Simulation summary

We ran DFT (r2SCAN) on tetragonal Mn3Rh4Si (space group No. 139) (remark: metallic, and in good metals electrons carry most of the heat) and found that its bulk-to-shear modulus ratio is 1.99, its P-wave velocity VP is 5.91 km/s, its S-wave velocity VS is 3.25 km/s, its average sound velocity is 3.62 km/s, its ΘD is 452 K and its minimum phonon thermal conductivity is 1.2 W m⁻¹ K⁻¹.
We ran DFT (r2SCAN) on monoclinic Y4Ni10Ga21 (space group No. 12) and found that its Bader volume averaged over Y sites is 14.5 Å³, its Bader volume averaged over Ni sites is 14.4 Å³ and its Bader volume averaged over Ga sites is 15.6 Å³.
When tetragonal V5Ru4Pt (space group No. 123) is calculated with DFT (r2SCAN), the 3d-projected local density of states at the Fermi level per eV per vanadium atom is 1.15, the 4d-projected local density of states at the Fermi level per eV per ruthenium atom is 0.48 and the 5d-projected local density of states at the Fermi level per eV per platinum atom is 0.32.
When Ca2SbO2Se2 (space group C2/m) is calculated with DFT (r2SCAN), the plasma frequency is 2.20 eV, the vF,rms is 4.35 ×10⁵ m/s, the ρ0 × λ is 44.9 ×10⁻¹⁶ Ω m², the minimum plasma frequency is 0.39 eV, the maximum Drude plasma frequency is 3.43 eV and the ρλ along the most favorable axis is 18.8 ×10⁻¹⁶ Ω m².
When CsTlSe4 (space group Cm) is calculated with r2SCAN shifted to the HSE06 gap + spin-orbit coupling, the refractive index along the b axis at 589 nm is 1.66, the index of refraction at 589 nm for light polarized perpendicular to the ab-plane is 3.01 and the n (E ∥ a, λ = 589 nm) is 4.41.
When orthorhombic Ba3Rh3In2 (space group No. 62) is calculated with DFT (r2SCAN), the formation energy per atom is -0.42 eV/atom.
We ran r2SCAN+rVV10 on monoclinic MnNbSe4 (space group No. 12) and found that its volume is 22.2 Å³ per atom.
When KGaSiO4 (space group P31c) is calculated with DFT (r2SCAN), the minimum silicon–oxygen bond distance d_min is 1.61 Å, the minimum gallium–oxygen bond distance d_min is 1.82 Å and the minimum potassium–oxygen bond distance d_min is 2.92 Å.
We ran r2SCAN+U on rhombohedral CsNpF6 (space group No. 148) and found that its per-atom electron population of the occupied Cs(5p) states is 6.0, its occupied Cs 5p band centre relative to the VBM is -5.56 eV, its per-atom electron population of the occupied Np(6d) states is 1.3, its occupied Np 6d band centre relative to the VBM is -4.16 eV, its per-atom electron population of the occupied Np(5f) states is 3.4 and its occupied Np 5f band centre relative to the VBM is -1.82 eV.
When orthorhombic Ti3TaMn4 (space group No. 47) is calculated with DFT (r2SCAN), the G-modulus is 74.1 GPa, the Young modulus is 188 GPa, the ν is 0.27, the density ρ is 8.21 g/cm^3, the bulk modulus B is 137 GPa and the universal elastic anisotropy index is 0.38.
When hexagonal Cu2U3Se7 (space group No. 173) is calculated with DFT (r2SCAN), the G-modulus is 37.5 GPa, the Young modulus is 95.1 GPa, the ν is 0.27, the density ρ is 8.52 g/cm^3, the bulk modulus B is 67.8 GPa and the universal elastic anisotropy index is 0.20.
We ran r2SCAN+rVV10 on LiSc(IO3)4 (space group P-1) and found that its minimum iodine–oxygen bond distance d_min is 1.80 Å, its minimum lithium–oxygen bond distance d_min is 2.09 Å and its minimum scandium–oxygen bond distance d_min is 2.09 Å.
We ran r2SCAN+rVV10 on Ag2SnSe3 (space group Imm2) and found that its absorption cross section per unit volume of a small sphere in water from 400 to 700 nm is 8.2 μm²/μm³ and its absorption cross section per unit volume of a small sphere in water from 700 to 1350 nm is 4.3 μm²/μm³.
When tetragonal Ta2VB2 (space group No. 127) is calculated with DFT (r2SCAN), the optical dielectric constant (real part, 633 nm) is 3.7 and the optical dielectric constant (imaginary part, 633 nm) is 22.
When monoclinic Ba6PtAu2 (space group No. 14) is calculated with DFT (r2SCAN), the Bader volume averaged over Ba sites is 42.2 Å³, the Bader volume averaged over Pt sites is 43.1 Å³ and the Bader volume averaged over Au sites is 51.5 Å³.
We ran r2SCAN+U on tetragonal Rb2MnCl2F4 (space group No. 139) and found that its E above hull is 23 meV per atom and its density ρ is 3.44 g/cm^3.